formula; method; remark; adsorption energy relative to the free atom (negative = bound) [eV]
a single Ru adatom on Mo(110) under 1.5% of biaxial compression; RPBE; the same calculation in r2SCAN+rVV10 missed its lab check on metal adatoms; -5.757